Task: estimate the PET-OMat-S (machine-learned potential) result for Ni substituting for Co in Ti2MnRh2CoAl2 (P-4m2) (1 in 4).
Answer: substitution energy E$_{sub}$ -0.10 eV

Task: estimate the r2SCAN result for S substituting for As (site 4 of 4) in In2GaPAs2 (Pm) (1 in 8) (remark: doubtful).
Answer: substitution energy E$_{sub}$ -0.11 eV

Q: What does HSE06 give for the Bi$_\text{Sb}$ defect (6-fold site) in YPd$_{6}$Sb$_{4}$ (P$\bar{6}$m2, No. 187) (1/12 substitution)?
A: The substitution energy E$_{sub}$ is 0.63 eV.

Q: What does r2SCAN give for the H$_\text{O}$ defect in tetragonal zircon BiVO$_{4}$ (1/24 substitution)?
A: The substitution energy E$_{sub}$ is 4.22 eV.

Q: What does r2SCAN+rVV10 give for As substituting for Zn in ZnO2 (Pa-3) (1 in 16)?
A: The substitution energy E$_{sub}$ is 4.41 eV.

Q: What does HSE06 give for the Se$_\text{As}$ defect (site 3 of 6) in GaAl$_{3}$B$_{2}$As$_{6}$ (P3m1, No. 156) (1/24 substitution) (remark: doubtful)?
A: The substitution energy E$_{sub}$ is 0.49 eV.

Task: estimate the optB88-vdW result for the Bi$_\text{Sb}$ defect (site 4 of 5) in In$_{7}$PAsSb$_{5}$ (P1, No. 1) (1/10 substitution) (remark: doubtful: it includes the strain energy of another functional's geometry).
Answer: substitution energy E$_{sub}$ 0.34 eV

Q: What does MACE-MPA-0 (machine-learned potential) give for Ta substituting for Zr in ZrSnPtS6 (P3m1) (1 in 4) (remark: doubtful: it includes the strain energy of another functional's geometry)?
A: The substitution energy E$_{sub}$ is 1.51 eV.

Q: What does PBEsol give for the Cs$_\text{Ba}$ defect in Ba$_{4}$Sb$_{3}$ (I$\bar{4}$3d, No. 220) (1/16 substitution)?
A: The substitution energy E$_{sub}$ is 1.99 eV.

Task: estimate the MACE-MPA-0 (machine-learned potential) result for the Cd$_\text{Au}$ defect (next to 3 Au) in La$_{2}$Au$_{3}$Cu (Pmm2, No. 25) (1/12 substitution).
Answer: substitution energy E$_{sub}$ 0.66 eV

Q: What does r2SCAN give for the H$_\text{O}$ defect (6-fold site) in BaNb$_{4}$O$_{6}$ (P4/mmm, No. 123) (1/24 substitution)?
A: The substitution energy E$_{sub}$ is 4.25 eV.

Task: estimate the MS0 result for Al substituting for Si in TiSi2C3 (Imm2) (1 in 10).
Answer: substitution energy E$_{sub}$ 1.46 eV

Task: estimate the vdW-DF-cx result for the Li$_\text{W}$ defect in β-WP$_{2}$ (1/12 substitution) (remark: doubtful: it includes the strain energy of another functional's geometry).
Answer: substitution energy E$_{sub}$ 1.51 eV

Task: estimate the PET-MAD-S 1.6 (machine-learned potential) result for the Li$_\text{Cu}$ defect (next to 8 Al, 1 Cu and 5 Ir) in Ir$_{2}$Ni$_{3}$Cu$_{3}$Al$_{8}$ (P4mm, No. 99) (1/6 substitution).
Answer: substitution energy E$_{sub}$ -0.43 eV

Task: estimate the LDA result for a gallium atom occupying a zinc lattice site in kesterite-type copper zinc germanium sulfide (1 of 4 replaced) (remark: doubtful: it includes the strain energy of another functional's geometry).
Answer: substitution energy E$_{sub}$ 0.69 eV

Task: estimate the BEEF-vdW result for the Sb$_\text{Se}$ defect (site 2 of 2) in 4H(b)-TaSe$_{2}$ (1/32 substitution) (remark: doubtful: it includes the strain energy of another functional's geometry).
Answer: substitution energy E$_{sub}$ 2.00 eV